Simulation summary

| crystal | case | functional | remark | bilayer energy minus that of the AbC AbC stacking sequence [meV per unit cell] | vertical distance between the nearest atomic planes of adjacent layers [angstrom] | ΔV (top vacuum − bottom vacuum) [mV] |
|---|---|---|---|---|---|---|
| SnSSe (S-Sn-Se from the bottom) on ZrS2 at an upper-layer sliding of 5/6 of the long cell diagonal from AbC CaB stacking | in-plane positions lettered from the bottom up, anions as capitals, layers strained to match, AbC AbC corresponds to 1/3 | r²SCAN+rVV10 | not checked against measurements | 51.55 | 3.404 | 358.4 |